DFT results

crystal  system  theory  remark  electron-impact ionization rate coefficient (Maxwellian electrons, kT = 2 eV) [m³/s]  electron-impact ionization rate coefficient (Maxwellian electrons, kT = 3 eV) [m³/s]  electron-impact ionization rate coefficient (Maxwellian electrons, kT = 5 eV) [m³/s]  electron-impact ionization rate coefficient (Maxwellian electrons, kT = 10 eV) [m³/s]
gaseous SiF2(NMe2)  name: (dimethylamido)difluorosilicon  binary-encounter-Bethe (BEB) theory on Hartree-Fock orbitals with an ωB97M-V threshold  not checked against measurements  2.7e-16  1.8e-15  1.2e-14  6.6e-14